Simulation summary

formula	symmetry	case	method	mean distance from Fe to its 11 nearest neighbours [Å]
Mn2FeCo	Amm2	1 + 1 superlattice	DFT (r2SCAN)	2.405